DFT results

Crystal  System  Functional  Remark  ¹¹⁵In nuclear quadrupole coupling constant (C_Q) [MHz]
amorphous InGaZnO4 (cooled at 3 K/ps)  In atom (bonded to 6 O at 2.05 to 2.56 Å), defect-free, quenched sample 3  r2SCAN with semicore states  such values missed their lab check, which had only other elements; a learned potential made the glass  -408